DFT results

r²SCAN gives an O atom (bonded to 3 In and 1 Zn; 3.90 Å from the defect) at an O vacancy (charge +2; the missing O was bonded to 2 In, 1 Ga and 1 Zn; nearest metals Zn at 1.9 Å, Ga at 2.0 Å, In at 2.3 Å, In at 3.1 Å and In at 3.6 Å) in amorphous InGaZnO4 of low density (5.24 g/cm³) (remark: not checked against measurements; a learned potential made the glass; includes a lasting rearrangement of the glass; without the cell's charged background, about 0.2 eV higher per unit of positive charge; with the core hole its sign may differ) an initial-state O 1s binding-energy shift (relative to its element's mean in the defect-free film) of 0.15 eV and an initial-state O 1s binding-energy shift (relative to the same atom without the defect) of -0.07 eV. r²SCAN gives an O atom (neighbours Ga at 1.86 Å (which has 4 O), Ga at 1.88 Å (4 O), Zn at 1.99 Å (3 O); 2.93 Å from the defect) at an O vacancy holding one H (charge +1; as H on metal; the missing O was bonded to 1 In and 2 Ga; nearest metals Zn at 2.0 Å, In at 2.3 Å, Ga at 2.7 Å, Ga at 3.1 Å and Ga at 3.4 Å) in amorphous indium gallium zinc oxide with an atomic ratio of In:Ga:Zn = 1:4:1 (remark: not checked against measurements; a learned potential made the glass; includes a lasting rearrangement of the glass; without the cell's charged background, about 0.2 eV higher per unit of positive charge; with the core hole its sign may differ) an initial-state O 1s binding-energy shift (relative to its element's mean in the defect-free film) of 0.35 eV and an initial-state O 1s binding-energy shift (relative to the same atom without the defect) of 0.66 eV. r²SCAN gives an O atom (of a hydroxyl; neighbours Zn at 1.94 Å (which has 4 O), In at 2.06 Å (3 O); H at 1.015 Å; 1.01 Å from the defect) at interstitial H (charge -1; as a hydroxyl; nearest metals Zn at 2.2 Å, Zn at 2.3 Å, In at 2.5 Å, Zn at 2.7 Å and Zn at 2.9 Å) in amorphous In-Ga-Zn oxide (In:Ga:Zn = 1:1:4) (remark: not checked against measurements; a learned potential made the glass; metals trap two of the electrons, and in HSE06 such forms are almost never as stable as charge +1; includes a lasting rearrangement of the glass; without the cell's charged background, about 0.2 eV higher per unit of positive charge; with the core hole its sign may differ) an initial-state O 1s binding-energy shift (relative to its element's mean in the defect-free film) of -0.05 eV and an initial-state O 1s binding-energy shift (relative to the same atom without the defect) of 0.20 eV. r²SCAN gives an O atom (of a hydroxyl; neighbours Zn at 2.00 Å (which has 4 O), In at 2.14 Å (5 O), In at 2.15 Å (5 O); H at 0.980 Å; 0.98 Å from the defect) at an O vacancy holding two H (charge +2; as one H on metal and a hydroxyl; the missing O was bonded to 1 In and 3 Zn; nearest metals Zn at 1.7 Å, Zn at 2.2 Å, Zn at 2.2 Å, In at 2.5 Å and Zn at 3.0 Å) in amorphous indium gallium zinc oxide with an atomic ratio of In:Ga:Zn = 2:1:3 (remark: not checked against measurements; a learned potential made the glass; without the cell's charged background, about 0.2 eV higher per unit of positive charge; with the core hole its sign may differ) an initial-state O 1s binding-energy shift (relative to its element's mean in the defect-free film) of 1.28 eV and an initial-state O 1s binding-energy shift (relative to the same atom without the defect) of 1.61 eV. r²SCAN gives an O atom (bonded to 1 Ga and 2 Zn; 3.25 Å from the defect) at an O vacancy (charge +2; the missing O was bonded to 1 In, 1 Ga and 2 Zn; nearest metals Zn at 1.8 Å, In at 2.3 Å, Zn at 2.5 Å, Zn at 3.0 Å and Ga at 3.1 Å) in amorphous indium gallium zinc oxide with an atomic ratio of In:Ga:Zn = 1:1:2 (remark: not checked against measurements; a learned potential made the glass; includes a lasting rearrangement of the glass; without the cell's charged background, about 0.2 eV higher per unit of positive charge; with the core hole its sign may differ) an initial-state O 1s binding-energy shift (relative to its element's mean in the defect-free film) of -0.39 eV and an initial-state O 1s binding-energy shift (relative to the same atom without the defect) of -0.04 eV. r²SCAN gives an O atom (bonded to 1 In and 2 Ga; 3.24 Å from the defect) at interstitial H (charge -1; as H on metal; nearest metals Zn at 1.8 Å, In at 1.9 Å, Zn at 3.0 Å, Zn at 3.1 Å and In at 3.2 Å) in amorphous In-Ga-Zn oxide (In:Ga:Zn = 4:2:3) (remark: not checked against measurements; a learned potential made the glass; usually not the lowest form at this charge; without the cell's charged background, about 0.2 eV higher per unit of positive charge; with the core hole its sign may differ) an initial-state O 1s binding-energy shift (relative to its element's mean in the defect-free film) of -0.23 eV and an initial-state O 1s binding-energy shift (relative to the same atom without the defect) of -0.04 eV. r²SCAN gives an O atom (bonded to 2 In and 1 Zn; 3.11 Å from the defect) at an O vacancy (charge +2; the missing O was bonded to 2 In and 2 Zn; nearest metals In at 2.0 Å, Zn at 2.4 Å, In at 2.7 Å, Zn at 2.8 Å and In at 3.4 Å) in amorphous indium gallium zinc oxide with an atomic ratio of In:Ga:Zn = 4:1:1 (remark: not checked against measurements; a learned potential made the glass; includes a lasting rearrangement of the glass; without the cell's charged background, about 0.2 eV higher per unit of positive charge; with the core hole its sign may differ) an initial-state O 1s binding-energy shift (relative to its element's mean in the defect-free film) of 0.54 eV and an initial-state O 1s binding-energy shift (relative to the same atom without the defect) of 0.33 eV. r²SCAN predicts that an O atom (bonded to 1 In, 1 Ga and 2 Zn; to 2 In and 2 Zn without the defect; 3.64 Å from the defect) at an O vacancy holding two H (charge 0; as two H on metals; the missing O was bonded to 2 In and 1 Ga; nearest metals In at 1.8 Å, Ga at 2.1 Å, In at 2.4 Å, Ga at 3.1 Å and Zn at 3.4 Å) in amorphous indium gallium zinc oxide with an atomic ratio of In:Ga:Zn = 3:1:2 (remark: not checked against measurements; a learned potential made the glass; includes a lasting rearrangement of the glass; with the core hole its sign may differ) has an initial-state O 1s binding-energy shift (relative to its element's mean in the defect-free film) of 0.18 eV and an initial-state O 1s binding-energy shift (relative to the same atom without the defect) of 0.11 eV. r²SCAN gives an O atom (neighbours Ga at 1.81 Å (which has 4 O), In at 2.01 Å (5 O), Zn at 2.07 Å (4 O)) in amorphous indium gallium zinc oxide with an atomic ratio of In:Ga:Zn = 2:2:1 (defect-free, quenched sample 4) (remark: not checked against measurements; a learned potential made the glass) an initial-state O 1s binding-energy shift (relative to its element's mean in the defect-free film) of -0.17 eV. r²SCAN gives an O atom (bonded to 3 In and 1 Zn; 2.67 Å from the defect) at an O vacancy holding one H (charge +1; as H on metal; the missing O was bonded to 3 In and 1 Ga; nearest metals Ga at 1.9 Å, In at 2.2 Å, In at 2.4 Å, In at 2.5 Å and Ga at 3.4 Å) in amorphous indium gallium zinc oxide with an atomic ratio of In:Ga:Zn = 2:1:2 (remark: not checked against measurements; a learned potential made the glass; without the cell's charged background, about 0.2 eV higher per unit of positive charge; with the core hole its sign may differ) an initial-state O 1s binding-energy shift (relative to its element's mean in the defect-free film) of 0.29 eV and an initial-state O 1s binding-energy shift (relative to the same atom without the defect) of 0.37 eV. r²SCAN predicts that an O atom (bonded to 4 Zn; to 1 In and 3 Zn without the defect; 3.47 Å from the defect) at an O vacancy (charge 0; the missing O was bonded to 2 In and 2 Zn; nearest metals In at 1.7 Å, Zn at 2.3 Å, In at 2.5 Å, Zn at 2.6 Å and Zn at 3.1 Å) in amorphous In-Zn oxide (In:Zn = 1:3) (remark: not checked against measurements; a learned potential made the glass; it may ionize in a larger cell; includes a lasting rearrangement of the glass; with the core hole its sign may differ) has an initial-state O 1s binding-energy shift (relative to its element's mean in the defect-free film) of 0.15 eV and an initial-state O 1s binding-energy shift (relative to the same atom without the defect) of 0.00 eV. r²SCAN predicts that an O atom (bonded to 3 In and 1 Zn; 2.18 Å from the defect) at interstitial H (charge +1; as a hydroxyl; nearest metals Zn at 2.2 Å, Zn at 2.5 Å, In at 2.6 Å, In at 2.7 Å and Ga at 2.9 Å) in amorphous indium gallium zinc oxide with an atomic ratio of In:Ga:Zn = 5:1:6 (remark: not checked against measurements; a learned potential made the glass; without the cell's charged background, about 0.2 eV higher per unit of positive charge; with the core hole its sign may differ) has an initial-state O 1s binding-energy shift (relative to its element's mean in the defect-free film) of 0.02 eV and an initial-state O 1s binding-energy shift (relative to the same atom without the defect) of 0.15 eV. r²SCAN predicts that an O atom (bonded to 2 In, 1 Ga and 1 Zn; 3.24 Å from the defect) at interstitial H (charge +1; as a hydroxyl; nearest metals Zn at 2.6 Å, In at 2.6 Å, In at 2.6 Å, Zn at 3.0 Å and Ga at 3.0 Å) in amorphous In-Ga-Zn oxide (In:Ga:Zn = 2:1:1) (remark: not checked against measurements; a learned potential made the glass; without the cell's charged background, about 0.2 eV higher per unit of positive charge; with the core hole its sign may differ) has an initial-state O 1s binding-energy shift (relative to its element's mean in the defect-free film) of 0.50 eV and an initial-state O 1s binding-energy shift (relative to the same atom without the defect) of 0.12 eV. r²SCAN gives an O atom (bonded to 1 In, 1 Ga and 1 Zn; 2.92 Å from the defect) at an O vacancy (charge 0; the missing O was bonded to 2 Ga and 2 Zn; nearest metals Ga at 1.4 Å, Ga at 1.6 Å, Zn at 2.1 Å, Zn at 2.5 Å and Zn at 3.3 Å) in amorphous indium gallium zinc oxide with an atomic ratio of In:Ga:Zn = 1:3:6 (remark: not checked against measurements; a learned potential made the glass; with the core hole its sign may differ) an initial-state O 1s binding-energy shift (relative to its element's mean in the defect-free film) of -0.40 eV and an initial-state O 1s binding-energy shift (relative to the same atom without the defect) of -0.18 eV. r²SCAN gives an O atom (bonded to 2 Ga; to 3 Ga without the defect; 2.00 Å from the defect) at an O vacancy holding one H (charge -1; as H on metal; the missing O was bonded to 3 Ga; nearest metals Ga at 2.1 Å, Ga at 2.2 Å, Ga at 2.3 Å, Ga at 3.1 Å and Ga at 3.7 Å) in amorphous In-Ga-O with In:Ga = 1:5 (remark: not checked against measurements; a learned potential made the glass; metals trap two of the electrons, and in HSE06 such forms are almost never as stable as charge +1; includes a lasting rearrangement of the glass; without the cell's charged background, about 0.2 eV higher per unit of positive charge; with the core hole its sign may differ) an initial-state O 1s binding-energy shift (relative to its element's mean in the defect-free film) of -1.01 eV and an initial-state O 1s binding-energy shift (relative to the same atom without the defect) of -0.31 eV. r²SCAN predicts that an O atom (bonded to 3 In and 1 Zn; 2.46 Å from the defect) at an O vacancy (charge +2; the missing O was bonded to 4 In; nearest metals In at 2.2 Å, In at 2.4 Å, In at 2.4 Å, In at 2.4 Å and Zn at 3.6 Å) in amorphous indium gallium zinc oxide with an atomic ratio of In:Ga:Zn = 5:1:3 (remark: not checked against measurements; a learned potential made the glass; without the cell's charged background, about 0.2 eV higher per unit of positive charge; with the core hole its sign may differ) has an initial-state O 1s binding-energy shift (relative to its element's mean in the defect-free film) of 0.23 eV and an initial-state O 1s binding-energy shift (relative to the same atom without the defect) of 0.44 eV. r²SCAN predicts that an O atom (bonded to 4 In; 3.87 Å from the defect) at an O vacancy (charge 0; the missing O was bonded to 3 In and 1 Ga; nearest metals In at 2.1 Å, In at 2.1 Å, Ga at 2.2 Å, In at 2.4 Å and In at 2.6 Å) in amorphous indium gallium zinc oxide with an atomic ratio of In:Ga:Zn = 3:1:1 (remark: not checked against measurements; a learned potential made the glass; it may ionize in a larger cell; with the core hole its sign may differ) has an initial-state O 1s binding-energy shift (relative to its element's mean in the defect-free film) of 0.04 eV and an initial-state O 1s binding-energy shift (relative to the same atom without the defect) of 0.01 eV. r²SCAN gives an O atom (bonded to 3 Ga; to 2 Ga without the defect; 2.57 Å from the defect) at interstitial H (charge -1; as a hydroxyl; nearest metals Ga at 2.4 Å, Ga at 2.4 Å, Ga at 2.5 Å, Ga at 2.5 Å and Ga at 2.6 Å) in amorphous Ga-Zn-O with Ga:Zn = 2:1 (remark: not checked against measurements; a learned potential made the glass; metals trap two of the electrons, and in HSE06 such forms are almost never as stable as charge +1; without the cell's charged background, about 0.2 eV higher per unit of positive charge; with the core hole its sign may differ) an initial-state O 1s binding-energy shift (relative to its element's mean in the defect-free film) of -0.56 eV and an initial-state O 1s binding-energy shift (relative to the same atom without the defect) of -0.73 eV. r²SCAN gives an O atom (bonded to 3 Ga; 2.73 Å from the defect) at interstitial H (charge -1; as a hydroxyl; nearest metals Ga at 2.4 Å, Ga at 2.7 Å, Ga at 3.6 Å, Ga at 3.7 Å and Ga at 3.7 Å) in non-crystalline Ga2O3 (remark: not checked against measurements; a learned potential made the glass; metals trap two of the electrons, and in HSE06 such forms are almost never as stable as charge +1; without the cell's charged background, about 0.2 eV higher per unit of positive charge; with the core hole its sign may differ) an initial-state O 1s binding-energy shift (relative to its element's mean in the defect-free film) of -0.59 eV and an initial-state O 1s binding-energy shift (relative to the same atom without the defect) of -0.48 eV. r²SCAN gives an O atom (bonded to 1 In and 3 Zn; 3.02 Å from the defect) at an O vacancy (charge 0; the missing O was bonded to 3 In and 1 Zn; nearest metals Zn at 1.8 Å, In at 2.0 Å, In at 2.5 Å, In at 2.7 Å and Zn at 2.8 Å) in amorphous In-Zn oxide (In:Zn = 1:1) (remark: not checked against measurements; a learned potential made the glass; with the core hole its sign may differ) an initial-state O 1s binding-energy shift (relative to its element's mean in the defect-free film) of 0.38 eV and an initial-state O 1s binding-energy shift (relative to the same atom without the defect) of 0.14 eV. r²SCAN gives an O atom (bonded to 1 Ga and 3 Zn; 2.86 Å from the defect) at interstitial H (charge +1; as a hydroxyl; nearest metals Zn at 2.4 Å, Zn at 2.6 Å, Zn at 2.6 Å, Zn at 3.0 Å and Ga at 3.0 Å) in amorphous Ga-Zn-O with Ga:Zn = 1:5 (remark: not checked against measurements; a learned potential made the glass; without the cell's charged background, about 0.2 eV higher per unit of positive charge; with the core hole its sign may differ) an initial-state O 1s binding-energy shift (relative to its element's mean in the defect-free film) of 0.77 eV and an initial-state O 1s binding-energy shift (relative to the same atom without the defect) of 0.22 eV. r²SCAN gives an O atom (bonded to 3 In; 3.59 Å from the defect) at an O vacancy (charge +2; the missing O was bonded to 3 In and 1 Zn; nearest metals Zn at 2.1 Å, In at 2.2 Å, In at 2.3 Å, In at 2.3 Å and Ga at 3.4 Å) in amorphous indium gallium zinc oxide with an atomic ratio of In:Ga:Zn = 10:1:1 (remark: not checked against measurements; a learned potential made the glass; without the cell's charged background, about 0.2 eV higher per unit of positive charge; with the core hole its sign may differ) an initial-state O 1s binding-energy shift (relative to its element's mean in the defect-free film) of 0.20 eV and an initial-state O 1s binding-energy shift (relative to the same atom without the defect) of 0.07 eV. r²SCAN gives an O atom (bonded to 3 Ga; 3.73 Å from the defect) at an O vacancy (charge +2; the missing O was bonded to 1 In and 2 Ga; nearest metals Ga at 2.2 Å, In at 2.3 Å, Ga at 2.4 Å, Ga at 3.4 Å and Zn at 3.5 Å) in amorphous In-Ga-Zn oxide (In:Ga:Zn = 2:3:1) (remark: not checked against measurements; a learned potential made the glass; without the cell's charged background, about 0.2 eV higher per unit of positive charge; with the core hole its sign may differ) an initial-state O 1s binding-energy shift (relative to its element's mean in the defect-free film) of -0.74 eV and an initial-state O 1s binding-energy shift (relative to the same atom without the defect) of 0.10 eV. r²SCAN gives an O atom (bonded to 2 Ga and 1 Zn; 3.86 Å from the defect) at interstitial H (charge +1; as a hydroxyl; nearest metals Ga at 2.4 Å, Ga at 2.6 Å, Ga at 2.6 Å, Ga at 2.8 Å and Ga at 3.4 Å) in amorphous Ga-Zn oxide (Ga:Zn = 5:1) (remark: not checked against measurements; a learned potential made the glass; includes a lasting rearrangement of the glass; without the cell's charged background, about 0.2 eV higher per unit of positive charge; with the core hole its sign may differ) an initial-state O 1s binding-energy shift (relative to its element's mean in the defect-free film) of -0.73 eV and an initial-state O 1s binding-energy shift (relative to the same atom without the defect) of 0.17 eV. r²SCAN predicts that an O atom (bonded to 2 Ga and 1 Zn; 3.72 Å from the defect) at an O vacancy holding two H (charge +2; as one H on metal and a hydroxyl; the missing O was bonded to 2 In, 1 Ga and 1 Zn; nearest metals Zn at 2.0 Å, Ga at 2.1 Å, In at 2.5 Å, In at 2.9 Å and Ga at 3.2 Å) in amorphous indium gallium zinc oxide with an atomic ratio of In:Ga:Zn = 1:2:1 (remark: not checked against measurements; a learned potential made the glass; without the cell's charged background, about 0.2 eV higher per unit of positive charge; with the core hole its sign may differ) has an initial-state O 1s binding-energy shift (relative to its element's mean in the defect-free film) of 0.28 eV and an initial-state O 1s binding-energy shift (relative to the same atom without the defect) of -0.06 eV. r²SCAN predicts that an O atom (bonded to 4 Zn; 2.72 Å from the defect) at interstitial H (charge -1; as H on metal; nearest metals Zn at 1.7 Å, Zn at 1.7 Å, Zn at 1.8 Å, Zn at 2.8 Å and In at 3.2 Å) in amorphous In-Zn-O with In:Zn = 1:2 (remark: not checked against measurements; a learned potential made the glass; it may ionize in a larger cell; usually not the lowest form at this charge; without the cell's charged background, about 0.2 eV higher per unit of positive charge; with the core hole its sign may differ) has an initial-state O 1s binding-energy shift (relative to its element's mean in the defect-free film) of -0.01 eV and an initial-state O 1s binding-energy shift (relative to the same atom without the defect) of -0.39 eV.